Calculated properties

Y4Bi3As [Pm-3m] / PET-OMAD-S (machine-learned potential) / transverse sound velocity v_t of the polycrystalline aggregate 2.176 km s⁻¹ / Debye characteristic temperature from elastic data 235.1 K
HfZr2C3 (hafnium zirconium carbide) [I4/mmm, #139] / PBEsol / ΔH_f -0.96 eV per atom